Calculated properties

Formula  Case  Theory  Remark  Result
anatase TiO2 with 1 Bi for Ti and 1 F for O in 16 formula units  lowest arrangement found, stress-free, space group P1, the ideal anatase cell's axes a ≤ b, single domain at 0 K and fixed strain  DFT (LDA)  the same calculation in r2SCAN+rVV10 missed its lab check; functionals give different space groups; the cell is polar, so this may be a frozen ferroelectric's response  secant permittivity along b between ±1 MV/cm 77.1; b-axis induced polarization at E = 1 MV/cm (stiffer bias polarity) 5.47 μC cm⁻²; stored energy density ∫E dP from 0 to 1 MV/cm along b, on the stiffer side of the P–E curve 2.56 J/cm³; induced polarization ΔP at E = 1 MV/cm in the more polarizable sense of b 8.01 μC cm⁻²; energy-storage density W at E = 1 MV/cm (E ∥ b, softer polarity) 2.67 J/cm³
rutile TiO<sub>2</sub> supercell (16 formula units) with 2 La and 1 W substituting for Ti atoms  lowest arrangement found, stress-free, space group P1, the ideal rutile cell's axes a ≤ b, single domain at 0 K and fixed strain  DFT-PBEsol  the same calculation in r2SCAN+rVV10 missed its lab check; the rutile cell is partly reconstructed; the rutile cell can't hold a distortion that may lower it; the cell is polar, so this may be a frozen ferroelectric's response; undoped rutile TiO2 comes out much too soft  effective k value along a over ±1 MV/cm 57.2; field-induced polarization along a at 1 MV/cm (stiffer sense) 4.94 μC cm⁻²; stored energy density ∫E dP from 0 to 1 MV/cm along a, in the stiffer sense 2.46 J/cm³; P(1 MV/cm) − P(0) along a in the softer sense 5.02 μC cm⁻²; energy-storage density W at E = 1 MV/cm (E ∥ a, softer sense) 2.51 J/cm³
rutile TiO<sub>2</sub> supercell (16 formula units) with 1 Sr and 2 Ta substituting for Ti atoms  lowest arrangement found, stress-free, space group P1, the ideal rutile cell's axes a ≤ b, single domain at 0 K and fixed strain  DFT-PBEsol  the same calculation in r2SCAN+rVV10 missed its lab check; the rutile cell can't hold a distortion that may lower it; the field probably drives it into or near another form; the cell is polar, so this may be a frozen ferroelectric's response; undoped rutile TiO2 comes out much too soft  ΔD/(ε<sub>0</sub> ΔE) along c between E = ±1 MV/cm 246; field-induced polarization at 1 MV/cm along c (stiffer field polarity) 16.57 μC cm⁻²; volumetric energy density stored at a c-axis bias of 1 MV/cm of the stiffer polarity 7.95 J/cm³; induced polarization at 1 MV/cm in the softer direction along the c axis 26.80 μC cm⁻²; W<sub>st</sub> at 1 MV/cm (field along the softer of ±c) 15.96 J/cm³
perovskite (BaZrO<sub>3</sub>)_8 cell with Zn occupying 1 and Ta occupying 2 of the Zr positions  lowest arrangement found, stress-free, space group P4/m, pseudocubic axes a ≤ b ≤ c, single domain at 0 K and fixed strain  DFT (LDA)  not checked against measurements  ΔD/(ε<sub>0</sub> ΔE) along c between E = ±1 MV/cm 56.2; P<sub>c</sub>(E<sub>c</sub> = 1 MV/cm) − P<sub>c</sub>(0) for a field along c 4.89 μC cm⁻²; ESD at 1 MV/cm along c 2.40 J/cm³
GdScO<sub>3</sub> perovskite  (110) film at -2% biaxial strain, space group Pnma, pseudocubic axes a ≤ b, single domain at 0 K and fixed strain  DFT-PBEsol  not checked against measurements  through-thickness large-signal dielectric constant κ for a ±1 MV/cm field swing 22.9; out-of-plane polarization change ΔP<sub>⊥</sub> under an applied field of 1 MV/cm 1.94 μC cm⁻²; stored energy density at an out-of-plane field of 1 MV/cm 0.98 J/cm³
rock-salt MgO with 2 Ti for Mg and 2 Mg vacancies per 16 formula units  lowest arrangement found, stress-free, space group C2/m, pseudocubic axes a ≤ b ≤ c, single domain at 0 K and fixed strain  DFT (LDA)  not checked against measurements; r2SCAN+rVV10 misses the rise in permittivity seen in real (Be,Mg)O films  effective k value along a over ±1 MV/cm 17.7; change in a-axis polarization from 0 to 1 MV/cm 1.48 μC cm⁻²; energy storage density at 1 MV/cm along the a axis 0.74 J/cm³
(Zn, La) co-substituted perovskite SrZrO<sub>3</sub> (1 Zn on Zr sites and 2 La on Sr sites per 8 formula units)  lowest arrangement found, stress-free, space group P1, pseudocubic axes a ≤ b ≤ c, single domain at 0 K and fixed strain  DFT (LDA)  not checked against measurements; the cell is polar, so this may be a frozen ferroelectric's response  effective k value along a over ±1 MV/cm 32.8; field-induced polarization along a at 1 MV/cm (stiffer sense) 2.78 μC cm⁻²; stored energy density ∫E dP from 0 to 1 MV/cm along a, in the stiffer sense 1.39 J/cm³; P(1 MV/cm) − P(0) along a in the softer sense 2.84 μC cm⁻²; energy-storage density W at E = 1 MV/cm (E ∥ a, softer sense) 1.42 J/cm³
Pb-substituted perovskite SrTiO<sub>3</sub> (1 Pb on Sr sites per 8 formula units)  stress-free, space group R3, pseudocubic axes a ≤ b ≤ c, single domain at 0 K and fixed strain  DFT (LDA)  the same calculation in r2SCAN+rVV10 missed its lab check; seems to include a switch that may be irreversible; the cell is polar, so this may be a frozen ferroelectric's response; omits the quantum motion that keeps real SrTiO3 non-polar  ΔD/(ε<sub>0</sub> ΔE) along c between E = ±1 MV/cm 255; field-induced polarization at 1 MV/cm along c (stiffer field polarity) 12.47 μC cm⁻²; volumetric energy density stored at a c-axis bias of 1 MV/cm of the stiffer polarity 5.05 J/cm³; induced polarization at 1 MV/cm in the softer direction along the c axis 32.57 μC cm⁻²; W<sub>st</sub> at 1 MV/cm (field along the softer of ±c) 5.02 J/cm³